DFT results

gaseous [CaH2]2 was studied in PBE0-D3(BJ), where its shortest Ca-H distance (centre to ligand) equals 2.038 Å, its longest Ca-H distance (centre to ligand) equals 2.284 Å, its intrinsic atomic orbital charge on the central Ca equals 1.60 e, its Bader charge on the central Ca equals 1.46 e and its distance between the two central atoms equals 2.996 Å.